Simulation summary

Task: estimate the r2SCAN result for Co₂₁Mn₂B₆ (Fm3̄m).
Answer: mean linear CTE at 300 K 12.3 ppm/K, linear thermal expansivity α averaged over the range 300–1000 K 13.6 ppm/K, coefficient of thermal expansion at 300 K in the full quasiharmonic approximation 13.2 ppm/K, average Gruneisen parameter at 300 K 1.99, rate of pressure rise with temperature at constant volume at 300 K 7.5 MPa/K and ZPE-induced relative change in equilibrium volume 0.77 % of volume

Q: What does r2SCAN give for Zr₃Si (P4₂/n) (300 K) (remark: metallic, and in good metals electrons carry most of the heat; the lattice part leaves out scattering by electrons, so may be too high)?
A: The grain-interior phonon thermal conductivity parallel to a at 100 nm grain size is 3.0 W/(m·K), the intragrain lattice thermal conductivity along b for a grain size of 100 nm is 3.0 W/(m·K) and the single-grain lattice thermal conductivity κ_l (c axis, 100 nm grain) is 4.2 W/(m·K).

Task: estimate the r2SCAN+U result for PbFe3(PO4)(SO4)(OH)6 (R3m) (at 300 K).
Answer: wavenumber below which vibrational modes carry 50% of the heat current 82 1/cm and wavenumber below which vibrational modes carry 90% of the heat current 275 1/cm

Task: estimate the r2SCAN result for K2ZnO2 (Ibam).
Answer: distance to the convex hull 0.0 meV/atom, cohesive energy E_c 3.25 eV per atom and theoretical density 3.49 g cm⁻³
As measured, it has a density of 3.36 g/cm³ (orthorhombic).

Q: What does r2SCAN give for NiCo₄ (I4/m)?
A: The per-axis rms displacement of Co atoms from equilibrium at 0 K is 0.040 Å and the per-axis rms displacement of Ni atoms from equilibrium at 0 K is 0.040 Å.

Task: estimate the r2SCAN+rVV10 result for C₄H₄Li₂O₆ (Cc).
Answer: F_vib(50 K) 168 meV/atom, F_vib(100 K) 167 meV/atom, F_vib(200 K) 162 meV/atom, F_vib(298 K) 153 meV/atom, F_vib(600 K) 102 meV/atom and F_vib(1000 K) -8 meV/atom

Task: estimate the r2SCAN+rVV10 result for Zn₂Ba₃P₄ (C2/m) (300 K).
Answer: phonon thermal conductivity along the a axis 2.2 W/(m·K), lattice thermal conductivity κ_l in the b direction 2.8 W/(m·K) and lattice thermal conductivity along the c axis 2.0 W/(m·K)

Task: estimate the r2SCAN result for ScCuOTe (P4/nmm).
Answer: Cu phonon band center 111 1/cm, Sc phonon band center 221 1/cm, O phonon band center 412 1/cm and Te phonon band center 104 1/cm